Crystal	System	Functional	Remark	²⁹Si principal hyperfine coupling constant (smallest in magnitude) [MHz]	²⁹Si principal hyperfine coupling constant (intermediate in magnitude) [MHz]	²⁹Si HF tensor principal value Aii (largest in magnitude) [MHz]
silicon	defect pair of substitutional Ge and substitutional N (Ge_Si–N_Si), charge 0, spin 1/2, about C3v symmetry, nucleus: Si with 4 Si at 2.35 Å, 3.77 Å from the atom with the most spin, mean of 3 alike	HSE	sensitive to the k-mesh; the isotropic part lacks core polarization	-25.8	-27.2	-37.8